Simulation summary

Task: estimate the the study of a defect (r2SCAN+rVV10, against HSE06's band edges) result for a Co-on-Si substitution in Ag₂MgSiTe₄ (#121).
Answer: defect's formation energy in mid-gap, under the growth that favours it 1.80 eV

Task: estimate the r2SCAN meta-GGA result for Zr₇ReO₁₆ (#1).
Answer: volume 11.5 Å³/atom

Q: What does HSE06 hybrid DFT give for matlockite-type calcium bromide fluoride?
A: The calculated least direct gap is 6.61 eV.

Task: estimate the r2SCAN+rVV10 result for a neutral Zn monovacancy in ordered Cd₀.₈Zn₀.₂Te (#82).
Answer: change of the net moment by a vacancy 0.00 μB

Task: estimate the DD-r2SCANH result for calcium fluoride (#62).
Answer: calculated band gap 13.26 eV
When CaF2 (Fm-3m) is measured, the band gap is 11.6 eV.

Q: What does r2SCAN+rVV10 give for La5Bi2Sb2 (Cmce)?
A: The shear modulus is 20 GPa and the Young's modulus is 52 GPa.

Task: estimate the r2SCAN+U result for SnVO₄ (#65).
Answer: free energy of adsorbed OH 0.35 eV, overpotential of oxygen evolution 1.22 V, free energy of the step from OH to O 0.98 eV and distance from 1.6 eV of the free energy of the step from OH to O 0.62 eV

Task: estimate the HSE06 hybrid DFT result for CrV₂O₅ (#15).
Answer: calculated least direct gap 1.17 eV